When Na₂TlTiBr₆ (P1) is calculated with r2SCAN+U+rVV10, the effective density of valence states at 300 K is 7.8e+19 per cm³, the distance to the next valence band of its spin is 0.72 eV and the distance to the valence top of the other spin is 0.66 eV.
When SmCoSi₃ (I4mm) is calculated with r²SCAN, the states at the Fermi level per eV per atom of its element (Sm 5d) is 0.24, the states at the Fermi level per eV per atom of its element (Co 3d) is 0.47 and the states at the Fermi level per eV per atom of its element (Si 3p) is 0.21.
We ran HSE on Na2ScTiS4 (P2/m) and found that its sizes of the largest moments within atomic spheres (Ti) is 0.82 μB.
We ran r²SCAN on Pt6CuGa (P4/mmm) and found that its permittivity at 633 nm (ε1) is -6.8 and its permittivity at 633 nm (ε2) is 26.
When Sr₃YCo₂O₈ (Pm) is calculated with HSE, the calculated band gap is 0.00 eV.
We ran r2SCAN+U on CuMn2CrO6 (P1) and found that its nearest neighbours (Mn–O) is 1.88 Å, its nearest neighbours (Cu–O) is 1.93 Å and its nearest neighbours (Cr–O) is 1.94 Å.
When Cu₄Ag₃ (I4/mmm) is calculated with r²SCAN, the electrons per atom (filled shells, Cu 3d) is 9.8, the band centre from the Fermi level (filled shells, Cu 3d) is -2.87 eV, the electrons per atom (filled shells, Ag 4d) is 9.9 and the band centre from the Fermi level (filled shells, Ag 4d) is -4.93 eV.
When KTlOs₂O₈ (C2/m) is calculated with r2SCAN shifted to the HSE06 gap, the refractive index at 589 nm (at 17° from a) is 1.82, the refractive index at 589 nm (along b) is 1.91 and the refractive index at 589 nm (at 16° from c) is 2.02.
We ran r2SCAN+rVV10 on SbBO₃ (C2/c) and found that its electrons per atom (filled shells, Sb 5s) is 1.6, its band centre from the valence band top (filled shells, Sb 5s) is -5.85 eV, its electrons per atom (filled shells, Sb 5p) is 1.5, its band centre from the valence band top (filled shells, Sb 5p) is -3.74 eV, its electrons per atom (filled shells, B 2p) is 1.0 and its band centre from the valence band top (filled shells, B 2p) is -5.02 eV.
We ran r²SCAN on Cu₂SiS₃ (Fdd2) and found that its mean Bader basin volume (Cu) is 13.4 Å³, its mean Bader basin volume (Si) is 6.5 Å³ and its mean Bader basin volume (S) is 23.8 Å³.
We ran r²SCAN on MoNi15Zn4 (P4/mmm) and found that its magnetic moment is 0.00 μB per atom.
We ran HSE on Cs₂RbTaPo₄ (I4̄2m) and found that its calculated least direct gap is 1.81 eV, its calculated band gap with spin-orbit coupling is 1.32 eV and its calculated least direct gap with spin-orbit coupling is 1.32 eV.
When TaAlB₄ (Immm) is calculated with r²SCAN, the permittivity at 633 nm (ε1) is 0.29 and the permittivity at 633 nm (ε2) is 18.
When Ba₂AgAlS₄ (P2₁/c) is calculated with r2SCAN+rVV10, the mean Bader charge (Ag) is 0.37 e, the mean Bader charge (Ba) is 1.50 e, the mean Bader charge (Al) is 2.34 e and the mean Bader charge (S) is -1.42 e.
We ran r2SCAN+U+rVV10 shifted to the HSE06 gap on Na₂MnCl₅ (Cmcm) and found that its calculated onset above band gap is 0.29 eV, its onset of direct absorption at 10 per μm is 2.86 eV, its direct absorption at 589 nm is 0.00 per μm and its efficiency of an ideal solar cell 0.5 μm thick by direct absorption is 9.8 %.
We ran r2SCAN+rVV10 shifted to the HSE06 gap on RbUO₃I (P2₁/m) and found that its calculated onset above band gap is 0.06 eV, its onset of direct absorption at 10 per μm is 2.88 eV, its direct absorption at 589 nm is 0.00 per μm and its efficiency of an ideal solar cell 0.5 μm thick by direct absorption is 8.8 %.